Q: What does HSEsol give for Bi2AuRuO6 in R3 (remark: doubtful)?
A: The atomic volume is 13.8 Å^3/atom.

Q: What does PET-MAD-S 1.6 (machine-learned potential) give for Al5P2AsN2 in I-4m2 (under an applied pressure of 3 GPa)?
A: The atomic volume is 15.7 Å^3/atom.

Q: What does PBEsol give for CoNi6Sb in P-6m2?
A: The atomic volume is 11.4 Å^3/atom.

Task: estimate the PET-OMat-S (machine-learned potential) result for Ga2CuRh4Cr in P4/mmm (under an applied pressure of 10 GPa).
Answer: atomic volume 13.0 Å^3/atom

Task: estimate the HSE06 result for CdScCsF6 in P312.
Answer: atomic volume 20.8 Å^3/atom

Task: estimate the EAM (force field) result for AlCu2Ta in Fm-3m.
Answer: atomic volume 14.3 Å^3/atom

Task: estimate the PET-OMAD-S (machine-learned potential) result for PbSi6C7 in I-4m2.
Answer: atomic volume 11.3 Å^3/atom

Task: estimate the r²SCAN result for V4Mo in I4/m.
Answer: atomic volume 13.7 Å^3/atom

Q: What does r²SCAN give for ordered In0.75Al0.25As0.5P0.5 in Cmm2?
A: The atomic volume is 25.6 Å^3/atom.

Q: What does MACE-MPA-0 (machine-learned potential) give for SnGaRh6 in Cmmm?
A: The atomic volume is 14.7 Å^3/atom.

Q: What does PBEsol give for SrAgSCl in P4/nmm (-2.4% uniaxial strain along [001])?
A: The atomic volume is 21.8 Å^3/atom.

Q: What does r²SCAN give for ordered In0.2Al0.8Sb0.2As0.8 in R3m ((11-20)-plane biaxial strain: +0.5%)?
A: The atomic volume is 25.4 Å^3/atom.

Q: What does SCAN+rVV10 give for Mg4PbSeTe4 in I4/mmm (under an applied pressure of 4 GPa)?
A: The atomic volume is 24.9 Å^3/atom.

Task: estimate the AM05 result for ordered K0.5Rb0.5AgO2 in Amm2 (under an applied pressure of 2.5 GPa).
Answer: atomic volume 18.5 Å^3/atom

Q: What does r²SCAN give for RhSc4Mg3 in P4/mmm?
A: The atomic volume is 21.7 Å^3/atom.

Task: estimate the WC result for BiRbSe2 in R-3m.
Answer: atomic volume 31.4 Å^3/atom